r²SCAN+rVV10 run on ZnInSbTe in R3m, rhombohedral finished: crystal density = 5.64 g/cm3, ΔE vs. competing phases = 43 meV/atom, atomisation energy per atom = 2.73 eV per atom
DFT-r2SCAN run on ScAlTiO5 in Pnnm, orthorhombic finished: crystal density = 3.17 g/cm3, atomisation energy per atom = 6.75 eV per atom
rev-vdW-DF2 run on CaSn2P2 in R-3m, rhombohedral finished: crystal density = 4.58 g/cm3, DOS(EF) = 0.082 per eV per atom
DFT-r2SCAN run on Cu9GeV3Se12 in Cmm2, orthorhombic finished: crystal density = 5.33 g/cm3, ΔE vs. competing phases = 112 meV/atom, atomisation energy per atom = 3.77 eV per atom